Computed values

HfNbTi2C4 [P2/m] was studied in optB88-vdW, where its calculated Eg equals 0.0 eV. MnVFe10 [C2/m] was studied in PBEsol (remark: doubtful), where its net magnetic moment μ equals 1.7 μB per atom. Within HSE06+D3, BSe [Fmm2] is found to have a calculated direct band gap of 4.076 eV. Within HSE06, RhIrBaO6 [P312] (+1% uniaxial deformation along [0001]) (remark: without LO-TO splitting) is found to have a highest-frequency Γ mode without LO–TO splitting of 723 cm⁻¹.